Simulation summary

| compound | case | functional | remark | core-level N 1s binding-energy shift (relative to N bonded to 2 C and Hf in gaseous Hf(NEtMe)4) [eV] |
|---|---|---|---|---|
| surface-hydroxylated m-ZrO2(-111) (4.5 OH_br/nm²) | N atom (bonded to 2 C and Hf, and to Zr of the surface; one of 2 alike) of intact adsorbed Hf(NEtMe)4, coverage 0.75 per nm² | PBEsol ΔSCF on r²SCAN+rVV10 geometries | not checked against measurements; at best metastable, as a reacted form is lower; a bond of the surface opens | -0.61 |